{"compound": "L12 CoPt3", "system": "+1.5% [110] uniaxial strain", "method": "DFT-PBEsol", "calculated E_gap [eV]": 0.00}
{"compound": "BaNiSn2", "space_group": "Cmcm", "method": "DFT-PBEsol", "θD from elastic constants [K]": 240.0}
{"compound": "rhombohedral Co4Fe", "space_group": "R-3m", "method": "DFT-PBEsol", "ΔEf [eV/atom]": 0.04}
{"compound": "triclinic Bi6Se4S2Te3", "space_group": "P-1", "method": "DFT (LDA)", "calculated min. direct gap [eV]": 0.886}